| Compound | Case | Method | Remark | Surface stress along the cell's 6.69 Å edge (positive if tensile) [N/m] | Surface stress perpendicular to the cell's 6.69 Å edge (positive if tensile) [N/m] | Magnitude of the shear surface stress along the cell's 6.69 Å edge [N/m] |
|---|---|---|---|---|---|---|
| isolated slab with 5 metal-atom layers built from bulk P21/c HfO2 in the (-111) orientation | H2O coverage of 1 per 44 Å² on each side | r2SCAN+rVV10 | not checked against measurements | 3.27 | 2.77 | 0.59 |